Computed values

GGA-PBEsol run on Pd2AlCu (P4/mmm), superlattice with a 1 + 1 repeat finished: calculated band gap Eg = 0.00 eV
WC run on Hf2Zr2C3S (Cmmm), superlattice with a 1 + 1 repeat finished: calculated band gap Eg = 0.00 eV
SCAN run on SrNiSnGe2 (I4mm) finished: calculated band gap Eg = 0.00 eV
HSE run on ScAgCuIn (F-43m) finished: calculated band gap Eg = 0.00 eV